Calculated properties

ZnGeHf2O6 (R3) was studied in PBEsol, where its mean clamped-ion dielectric constant equals 5.687, its static refractive index n(0) averaged over directions equals 2.385 and its Δn (ne − no) equals -0.062.